Calculations on the product complex of the vapor-phase ligand redistribution RuF5 + AlH3 → RuHF4 + AlH2F (spin-3/2 state) with ωB97X-V (remark: a structure keeps a stray imaginary mode) yield a fluorine–aluminum interatomic distance (shorter additional reactant–reactant bond) of 1.81 Å, a Mayer BO (F-Al, shorter additional reactant–reactant bond) of 0.62, a r(F-Al) for the longer additional inter-reactant bond of 1.82 Å, a Mayer BO (F-Al, longer additional reactant–reactant bond) of 0.61, a net Hirshfeld charge on the first reactant moiety of -0.44 e and a total spin population on the atoms of the first reactant of 2.06.

With ωB97X-V, we obtain for the product complex of the vapor-phase ligand redistribution MoOF4 + AlCl3 → MoOClF3 + AlCl2F (spin-zero state) a bond length d_F–Al of the additional bond between the two reacting species of 1.81 Å, a Mayer bond order of the additional F–Al bond between the two reactants of 0.59 and a net Hirshfeld charge on the first reactant moiety of 0.02 e.